| Crystal | Symmetry | Method | Total magnetic moment per atom [μ_B/atom] |
|---|---|---|---|
| TiTeCl3F5 | #8 | r2SCAN+D3 | 0.0 |
| Bi10SiF6 | #2 | DFT (r2SCAN) | 0.0 |
| HfSnB2O6 | #2 | DFT (r2SCAN) | 0.0 |
| GaZn2PS2 | #36 | DFT (r2SCAN) | 0.0 |
| PbCs2Ge | #110 | r2SCAN+rVV10 | 0.0 |
| CaSn4Te5 | I4/mmm | r2SCAN+rVV10 | 0.0 |
| GaSiCN | #160 | DFT (r2SCAN) | 0.0 |
| BeSiS3 | C2221 | r2SCAN+rVV10 | 0.0 |